MACE-MPA-0+D3(BJ) (machine-learned potential) gives Ca2LaNbO6 (space group R-3) a Hill shear modulus of 56.27 GPa, a polycrystalline Young's modulus (Hill) of 146.6 GPa, a single-crystal elastic constant C11 of 234.7 GPa, a single-crystal elastic constant C12 of 109.2 GPa, a single-crystal elastic constant C13 of 69.74 GPa and a single-crystal elastic constant C33 of 173.4 GPa.

HISS predicts that orthorhombic C₂Ge₃NbSi₄ (space group Imm2) has a computed Eg of 0.0 eV.

rSCAN gives rhombohedral Mo₂N (molybdenum nitride) (space group R-3m) a density of states N(E) averaged over approximately EF ± 0.2 eV of 0.540 states/eV per atom and a Fermi-surface average of vF of 4.079 10⁵ m/s.

PBEsol+DMFT predicts that B27 SiTi (+0.5% biaxial strain in the (001) plane) has a maximum PM-phase persistent d-shell moment of 0.103 μB, a max. instantaneous d moment of 1.637 μB and a QP mass enhancement of 1.140.

r2SCAN+D3(BJ)-ATM gives monoclinic Sr₂Al₂O₅ (strontium aluminum oxide) (space group C2/m) a V/N of 13 Å³ per atom.

PET-OMat-S (machine-learned potential) predicts that tetragonal intermetallic LuPd₂Ag (space group P4/mmm) has a min. optical phonon freq. at Γ (imag. as negative) of 101.4 cm^-1.

SOGGA gives orthorhombic AlAs₂In₃P₂ (space group Pmm2) a V/N of 25 Å³ per atom.

PET-MAD-S 1.6 (machine-learned potential) gives AgCuCdSnSeS3 (space group P1) (-1.5% biaxial strain in the (010) plane) a min. optical phonon freq. at Γ (imag. as negative) of 35.38 cm^-1.

vdW-DF3-opt2 predicts that monoclinic RhAlBr₆ (rhodium aluminum bromide) (space group C2) (remark: doubtful: it includes the strain energy of another functional's geometry) has an E_f of -1.1 eV atom⁻¹.

TPSS predicts that trigonal As₂MgO₆ (space group P-31m) (-0.8% uniaxial strain along [11-20]) has a V/N of 10 Å³ per atom.

DFT (PBEsol) predicts that hexagonal CaYB₄ (calcium yttrium boride) (space group P6/mmm) has a bulk elastic modulus of 146 GPa.

HSE06 hybrid DFT predicts that orthorhombic Ba₄Li₃AgP₄ (barium lithium silver phosphide) (space group Imm2) has a density ρ of 4.337 g/cm^3, a ⟨dNN⟩ of 2.853 angstrom, a lattice parameter a of 4.500 angstrom, a unit cell dimension b of 17.51 angstrom, a lattice constant c of 7.790 angstrom and an average nearest-neighbor distance around Ag (CN = 3) of 2.622 angstrom.